BLYP gives ZrTaC2 (C2/m) a density of states within about 0.2 eV of the Fermi level of 0.277 states/eV per atom.
DFT-PBEsol gives a neutral vacancy on the Te sublattice in UGeTe (I4/mmm) (30-atom host supercell, chemical potentials taken from the elemental phases) a formation energy of 3.36 eV.
DFT-r2SCAN gives Cs2MgSn (Cmcm) a formation energy of -0.25 eV/atom.
MS2 predicts that Zr3Co2Au (P4/mmm) (remark: doubtful: the cells may be in different spin or electronic states, so their differences needn't come from the stated change) has a density of states within about 0.4 eV of the Fermi level of 0.800 states/eV per atom.